Computed values

| Crystal | Case | Method | Remark | Result |
|---|---|---|---|---|
| a-InGaO (In:Ga = 2:1) | O atom (bonded to 3 In and 1 Ga at 1.95 to 2.22 Å), defect-free, quenched sample 7 | r2SCAN with semicore states | such values missed their lab check; a learned potential made the glass | C_Q (e²qQ/h) of ¹⁷O -1.89 MHz |
| product complex of the gas-phase protolysis RuCp2 + HBr → RuCpBr + CpH | singlet | PBE0-D3(BJ)//ωB97X-D3(BJ) | not checked against measurements | relative enthalpy at 298 K (vs. separated reactants) 23.3 kJ/mol |